amorphous SiO$_{2}$ surface with an OH density of 4.1 nm⁻², MoO2Cl2 adsorbed on a full inhibitor layer of pyridine (bound by pyridine → pyridine*; 2.1 per nm²), less one molecule per cell,, 1.45 nm² cell | HSE06-D3(BJ)//r2SCAN+rVV10 (remark: not checked against measurements; one patch of a glass that a learned potential made; the slab has a lower form) | molecular adsorption energy, E(surface + molecule) − E(surface) − E(molecule) -1.16 eV
amorphous TiO$_{2}$ surface with an OH density of 4.1 nm⁻², bis(ethylcyclopentadienyl)ruthenium adsorbed on a full inhibitor layer of aniline (bound by aniline + OH* → C6H6N* + H2O; 2.7 per nm²), 1.46 nm² cell | rev-vdW-DF2//r2SCAN+rVV10 (remark: not checked against measurements; one patch of a glass that a learned potential made) | molecular adsorption energy, E(surface + molecule) − E(surface) − E(molecule) -1.02 eV
bare tungsten(110), MoOCl4 adsorbed on a full inhibitor layer of butylphosphonic acid (bound by BuPO3H2 → PC4H10O3* + ½ H2; 5.4 per nm²), 1.48 nm² cell | optB88-vdW//r2SCAN+rVV10 (remark: not checked against measurements; the adsorbed precursor is ionized, so this holds only at about one per cell) | molecular adsorption energy, E(surface + molecule) − E(surface) − E(molecule) -2.24 eV
pristine (100) surface of TiN, RuO4 adsorbed on a full inhibitor layer of pyridine (bound by pyridine → C5H4N* + ½ H2; 4.5 per nm²), 1.78 nm² cell | r2SCAN+rVV10 (remark: not checked against measurements; its electronic state is in doubt; the adsorbed precursor is ionized, so this holds only at about one per cell) | molecular adsorption energy, E(surface + molecule) − E(surface) − E(molecule) -1.81 eV
β-Si3N4(0001) with 6.0 OH and 6.0 NH per nm², trimethoxy(propyl)silane adsorbed, 1.50 nm² cell | rev-vdW-DF2//r2SCAN+rVV10 (remark: not checked against measurements; the slab has a lower form) | molecular adsorption energy, E(surface + molecule) − E(surface) − E(molecule) -0.94 eV
amorphous Al$_{2}$O$_{3}$ surface with an OH density of 7.2 nm⁻², dicarbonyl(methylcyclopentadienyl)(nitrosyl)molybdenum adsorbed, 1.11 nm² cell | ωB97M-V//r2SCAN+rVV10 (remark: not checked against measurements; one patch of a glass that a learned potential made; the slab has a lower form) | molecular adsorption energy, E(surface + molecule) − E(surface) − E(molecule) -1.27 eV
Ru(0001) slab carrying a complete H adlayer in the fcc hollows, MoO2Cl2 adsorbed, 1.01 nm² cell | rev-vdW-DF2//r2SCAN+rVV10 (remark: not checked against measurements) | molecular adsorption energy, E(surface + molecule) − E(surface) − E(molecule) -0.37 eV
hydroxylated monoclinic ZrO$_{2}$(-111) facet bearing 4.5 bridging OH groups per square nanometer, HfCl4 adsorbed on a full inhibitor layer of butanethiol (bound by BuSH + OH* → C4H9S* + H2O; 3.0 per nm²), less one molecule per cell,, 1.33 nm² cell | optB88-vdW//r2SCAN+rVV10 (remark: not checked against measurements) | molecular adsorption energy, E(surface + molecule) − E(surface) − E(molecule) -2.56 eV